DFT results

Y<sub>3</sub>PbC (space group Pm-3m); PET-MAD-S 1.6 (machine-learned potential); Hill shear modulus: 58.17 GPa; Hill-averaged Young's modulus: 140.7 GPa; stiffness matrix element C11: 164.3 GPa; stiffness matrix element C12: 39.04 GPa; stiffness matrix element C44: 55.36 GPa; Voigt-Reuss-Hill Poisson ratio ν<sub>VRH</sub>: 0.210
Li<sub>2</sub>ZrWO<sub>6</sub> (space group R3), biaxially strained by -1.5% in the (0001) plane; SevenNet-0+D3(BJ) (machine-learned potential); volume per atom: 10.8 Å³ per atom
CoNi<sub>3</sub>B<sub>2</sub> (space group Fmm2); DFT-PBEsol; magnetic moment per atom: 0.14 μ_B/atom
ErNbInC (space group P6<sub>3</sub>mc); DFT-PBE; density: 8.684 g/cc; average distance from each atom to its closest neighbor: 2.482 Å; a: 3.321 Å; c lattice constant: 15.50 Å; mean bond length between the Er site and its 3 nearest neighbours: 2.434 Å
SnSiO<sub>4</sub> (space group Cmmm); DFT-PBEsol; calculated band gap: 1.50 eV
VS2, sheet, -2.4% biaxial strain in its plane; DFT-HSE06 (remark: doubtful); magnetic moment per atom: 0.25 μ_B/atom
CO<sub>2</sub> (space group P6<sub>2</sub>22), 9 GPa; AM05 (remark: doubtful); directional harmonic mean hole mass ⟨1/m<sub>h</sub>*⟩⁻¹: 1.633 m_0
GeSSe (space group P3m1); PET-MAD-S 1.6+D3(BJ) (machine-learned potential) (remark: without LO-TO splitting); highest-frequency Γ mode without LO–TO splitting: 363 cm^-1